* rock salt SnTe(001) surface (No. 225), 9.6 Å thin film: HSEsol computed band gap 0.61 eV [measured: bulk SnTe (Fm-3m): band gap = 0.18 eV]
* WP, slab model of the (100) surface, t ≈ 11 Å, outermost P atoms replaced with N: revPBE computed band gap 0.00 eV